Computed values

With DFT (r2SCAN), we obtain for IrSiS [P2$_1$/c] a one-dimensional rms displacement of Ir atoms at 0 K of 0.026 angstrom, a one-dimensional rms displacement of Si atoms at 0 K of 0.043 angstrom and a one-dimensional rms displacement of S atoms at 0 K of 0.043 angstrom.

With DFT (r2SCAN), we obtain for Ag$_2$W$_2$O$_7$ [P$\bar{1}$] a one-dimensional rms displacement of Ag atoms at 0 K of 0.047 angstrom, a one-dimensional rms displacement of W atoms at 0 K of 0.030 angstrom and a one-dimensional rms displacement of O atoms at 0 K of 0.061 angstrom.

With DFT (r2SCAN), we obtain for alpha-P3N5 [C2/c] a one-dimensional rms displacement of P atoms at 0 K of 0.038 angstrom and a one-dimensional rms displacement of N atoms at 0 K of 0.057 angstrom.

With DFT (r2SCAN), we obtain for Rb$_3$Ta(O$_2$)$_4$ [I$\bar{4}$2m] a one-dimensional rms displacement of Rb atoms at 0 K of 0.055 angstrom, a one-dimensional rms displacement of Ta atoms at 0 K of 0.033 angstrom and a one-dimensional rms displacement of O atoms at 0 K of 0.068 angstrom.

With r²SCAN+rVV10, we obtain for C$_{10}$H$_6$CoN$_6$NaO$_8$ [P$\bar{1}$] a one-dimensional rms displacement of Na atoms at 0 K of 0.068 angstrom, a one-dimensional rms displacement of Co atoms at 0 K of 0.041 angstrom, a one-dimensional rms displacement of C atoms at 0 K of 0.063 angstrom, a one-dimensional rms displacement of O atoms at 0 K of 0.072 angstrom, a one-dimensional rms displacement of N atoms at 0 K of 0.060 angstrom and a one-dimensional rms displacement of H atoms at 0 K of 0.135 angstrom.

With r²SCAN+rVV10, we obtain for rhombohedral P a one-dimensional rms displacement of P atoms at 0 K of 0.049 angstrom.

Calculations on Ho$_2$CoIn$_8$ [P4/mmm] with DFT (r2SCAN) yield a one-dimensional rms displacement of Ho atoms at 0 K of 0.034 angstrom, a one-dimensional rms displacement of Co atoms at 0 K of 0.044 angstrom and a one-dimensional rms displacement of In atoms at 0 K of 0.040 angstrom.

Calculations on Zr$_2$Pd$_2$InBi [I$\bar{4}$2d] with DFT (r2SCAN) yield a one-dimensional rms displacement of Zr atoms at 0 K of 0.036 angstrom, a one-dimensional rms displacement of Pd atoms at 0 K of 0.035 angstrom, a one-dimensional rms displacement of In atoms at 0 K of 0.036 angstrom and a one-dimensional rms displacement of Bi atoms at 0 K of 0.030 angstrom.

Calculations on PrCrO$_3$ [Pnma] with r²SCAN+U yield a one-dimensional rms displacement of Pr atoms at 0 K of 0.032 angstrom, a one-dimensional rms displacement of Cr atoms at 0 K of 0.034 angstrom and a one-dimensional rms displacement of O atoms at 0 K of 0.054 angstrom.

Calculations on DyNiP [P6$_3$/mmc] with DFT (r2SCAN) yield a one-dimensional rms displacement of Dy atoms at 0 K of 0.033 angstrom, a one-dimensional rms displacement of Ni atoms at 0 K of 0.042 angstrom and a one-dimensional rms displacement of P atoms at 0 K of 0.046 angstrom.

With DFT (r2SCAN), we obtain for SrTiSi$_2$O$_7$ [Cmcm] a one-dimensional rms displacement of Sr atoms at 0 K of 0.042 angstrom, a one-dimensional rms displacement of Ti atoms at 0 K of 0.039 angstrom, a one-dimensional rms displacement of Si atoms at 0 K of 0.040 angstrom and a one-dimensional rms displacement of O atoms at 0 K of 0.060 angstrom.

With DFT (r2SCAN), we obtain for MgSiO$_3$ [Pbcn] a one-dimensional rms displacement of Mg atoms at 0 K of 0.050 angstrom, a one-dimensional rms displacement of Si atoms at 0 K of 0.040 angstrom and a one-dimensional rms displacement of O atoms at 0 K of 0.055 angstrom.

Calculations on Nb$_6$Zn$_7$ [R$\bar{3}$m] with DFT (r2SCAN) yield a one-dimensional rms displacement of Nb atoms at 0 K of 0.034 angstrom and a one-dimensional rms displacement of Zn atoms at 0 K of 0.040 angstrom.

With DFT (r2SCAN), we obtain for LaIr$_2$As$_2$ [P4/nmm] a one-dimensional rms displacement of La atoms at 0 K of 0.034 angstrom, a one-dimensional rms displacement of Ir atoms at 0 K of 0.031 angstrom and a one-dimensional rms displacement of As atoms at 0 K of 0.037 angstrom.

Calculations on Ca$_2$CrTaO$_6$ [P2$_1$/c] with r²SCAN+U yield a one-dimensional rms displacement of Ca atoms at 0 K of 0.048 angstrom, a one-dimensional rms displacement of Cr atoms at 0 K of 0.035 angstrom, a one-dimensional rms displacement of Ta atoms at 0 K of 0.026 angstrom and a one-dimensional rms displacement of O atoms at 0 K of 0.055 angstrom.

Calculations on PtGaTaO6 [P42nm] with DFT (r2SCAN) yield a one-dimensional rms displacement of Pt atoms at 0 K of 0.024 angstrom, a one-dimensional rms displacement of Ga atoms at 0 K of 0.036 angstrom, a one-dimensional rms displacement of Ta atoms at 0 K of 0.027 angstrom and a one-dimensional rms displacement of O atoms at 0 K of 0.052 angstrom.

With DFT (r2SCAN), we obtain for LiTbSe2 [R-3m] a one-dimensional rms displacement of Li atoms at 0 K of 0.121 angstrom, a one-dimensional rms displacement of Tb atoms at 0 K of 0.036 angstrom and a one-dimensional rms displacement of Se atoms at 0 K of 0.043 angstrom.

Calculations on Ba$_4$PdP$_2$ [I$\bar{4}$2d] with r²SCAN+rVV10 yield a one-dimensional rms displacement of Ba atoms at 0 K of 0.043 angstrom, a one-dimensional rms displacement of Pd atoms at 0 K of 0.052 angstrom and a one-dimensional rms displacement of P atoms at 0 K of 0.059 angstrom.

Calculations on SrCa2Sb2 [P-3m1] with r²SCAN+rVV10 yield a one-dimensional rms displacement of Sr atoms at 0 K of 0.048 angstrom, a one-dimensional rms displacement of Ca atoms at 0 K of 0.055 angstrom and a one-dimensional rms displacement of Sb atoms at 0 K of 0.042 angstrom.

Calculations on BaSr$_3$S$_4$ [P4/mmm] with r²SCAN+rVV10 yield a one-dimensional rms displacement of Ba atoms at 0 K of 0.037 angstrom, a one-dimensional rms displacement of Sr atoms at 0 K of 0.043 angstrom and a one-dimensional rms displacement of S atoms at 0 K of 0.055 angstrom.

With r²SCAN+rVV10, we obtain for beta-Cu$_2$HgI$_4$ a one-dimensional rms displacement of Cu atoms at 0 K of 0.059 angstrom, a one-dimensional rms displacement of Hg atoms at 0 K of 0.047 angstrom and a one-dimensional rms displacement of I atoms at 0 K of 0.045 angstrom.

With DFT (r2SCAN), we obtain for Zn$_2$TeO$_5$ [C2/c] a one-dimensional rms displacement of Zn atoms at 0 K of 0.044 angstrom, a one-dimensional rms displacement of Te atoms at 0 K of 0.029 angstrom and a one-dimensional rms displacement of O atoms at 0 K of 0.056 angstrom.

Calculations on Bi2Ge3O9 [P63/m] with DFT (r2SCAN) yield a one-dimensional rms displacement of Bi atoms at 0 K of 0.033 angstrom, a one-dimensional rms displacement of Ge atoms at 0 K of 0.037 angstrom and a one-dimensional rms displacement of O atoms at 0 K of 0.065 angstrom.

Calculations on RbCr(SO$_4$)$_2$ [P$\bar{3}$] with r²SCAN+U yield a one-dimensional rms displacement of Rb atoms at 0 K of 0.054 angstrom, a one-dimensional rms displacement of Cr atoms at 0 K of 0.039 angstrom, a one-dimensional rms displacement of S atoms at 0 K of 0.041 angstrom and a one-dimensional rms displacement of O atoms at 0 K of 0.061 angstrom.

With r²SCAN+rVV10, we obtain for CdIn$_2$GeAs$_4$ [I$\bar{4}$2m] a one-dimensional rms displacement of Cd atoms at 0 K of 0.046 angstrom, a one-dimensional rms displacement of In atoms at 0 K of 0.042 angstrom, a one-dimensional rms displacement of Ge atoms at 0 K of 0.042 angstrom and a one-dimensional rms displacement of As atoms at 0 K of 0.043 angstrom.

With DFT (r2SCAN), we obtain for CaFeAsF [P4/nmm] a one-dimensional rms displacement of Ca atoms at 0 K of 0.051 angstrom, a one-dimensional rms displacement of Fe atoms at 0 K of 0.044 angstrom, a one-dimensional rms displacement of As atoms at 0 K of 0.041 angstrom and a one-dimensional rms displacement of F atoms at 0 K of 0.061 angstrom.

Calculations on Y$_2$Cu$_2$In [P4/mbm] with DFT (r2SCAN) yield a one-dimensional rms displacement of Y atoms at 0 K of 0.042 angstrom, a one-dimensional rms displacement of Cu atoms at 0 K of 0.048 angstrom and a one-dimensional rms displacement of In atoms at 0 K of 0.042 angstrom.

Calculations on CuAu-ordered Ga2AsP [P-4m2] with DFT (r2SCAN) yield a one-dimensional rms displacement of Ga atoms at 0 K of 0.042 angstrom, a one-dimensional rms displacement of As atoms at 0 K of 0.039 angstrom and a one-dimensional rms displacement of P atoms at 0 K of 0.047 angstrom.

Calculations on Rb2AgGaF6 [#225] with DFT (r2SCAN) yield a one-dimensional rms displacement of Rb atoms at 0 K of 0.053 angstrom, a one-dimensional rms displacement of Ag atoms at 0 K of 0.043 angstrom, a one-dimensional rms displacement of Ga atoms at 0 K of 0.040 angstrom and a one-dimensional rms displacement of F atoms at 0 K of 0.078 angstrom.

Calculations on Ba$_2$Ni(OH)$_6$ [P2$_1$/c] with r²SCAN+U yield a one-dimensional rms displacement of Ba atoms at 0 K of 0.040 angstrom, a one-dimensional rms displacement of Ni atoms at 0 K of 0.045 angstrom, a one-dimensional rms displacement of O atoms at 0 K of 0.068 angstrom and a one-dimensional rms displacement of H atoms at 0 K of 0.143 angstrom.

Calculations on LiNi$_2$P$_3$O$_{10}$ [P2$_1$/m] with r²SCAN+U yield a one-dimensional rms displacement of Li atoms at 0 K of 0.099 angstrom, a one-dimensional rms displacement of Ni atoms at 0 K of 0.040 angstrom, a one-dimensional rms displacement of P atoms at 0 K of 0.039 angstrom and a one-dimensional rms displacement of O atoms at 0 K of 0.056 angstrom.

Calculations on CaFeGaO$_4$ [Cmcm] with r²SCAN+U yield a one-dimensional rms displacement of Ca atoms at 0 K of 0.046 angstrom, a one-dimensional rms displacement of Fe atoms at 0 K of 0.041 angstrom, a one-dimensional rms displacement of Ga atoms at 0 K of 0.039 angstrom and a one-dimensional rms displacement of O atoms at 0 K of 0.057 angstrom.